Computed values

## fluorinated monoclinic HfO<sub>2</sub>(-111) with a surface F density of 18.3 × 10¹⁴ cm⁻², F atom (bonded to B; one of 2 alike) of intact adsorbed BF3, surface coverage 0.76 nm⁻²
HSE06 ΔSCF on r²SCAN+rVV10 geometries results
remark: its lab check passed, but had no case like this; the surface is metastable, as it has a lower form; a bond of the surface opens
F 1s binding energy (referenced to the vacuum level of the adsorbate-free surface, calibrated to one measured line): 692.76 eV